Calculated properties

compound, symmetry, case, functional, remark, ΔV per Pt atom vs. the undoped host [Å^3]
Cu, "Fm3̄m, No. 225", "periodically ordered alloy containing 1 Pt_Cu per 16 Cu lattice sites, charge-neutral Cu₁₅Pt supercell (Im-3m)", DFT (r2SCAN), good to about 1 Å³, 4.6